crystal & space group & case & functional & Bader charge on a single O atom at 3.0 Å from the defect centre, the lower of 2 distinct values there [e] & Bader charge on a single O atom at 3.0 Å from the defect centre, the higher of 2 distinct values there [e] & Bader charge of one O atom 3.3 Å from the defect center [e] & Bader charge of one O atom 3.4 Å from the defect center [e] & Bader charge of one O atom 3.6 Å from the defect center [e] & Bader charge of one O atom 3.7 Å from the defect center [e] \\
\hline
monoclinic hafnium oxide & #14 & complex of a Sr atom occupying a Hf lattice site and Li in an interstitial position, q = -1 & DFT (r2SCAN) & -1.34 & -1.28 & -1.28 & -1.33 & -1.34 & -1.35 \\